Formula, Symmetry, System, Theory, Remark, me* [m₀]
rhombohedral C3H12AlN, #160, "biaxial ε∥ = +2.4%, (11-20) plane", r2SCAN, -, 1.52
monoclinic C20H8N2S4, #4, under 6 GPa, rVV10, -, 5.41
triclinic C8H14O4, #1, under 1 GPa, SOGGA11, doubtful, 7.74
cubic LiLuNiPb, #216, -, r2SCAN, -, 0.62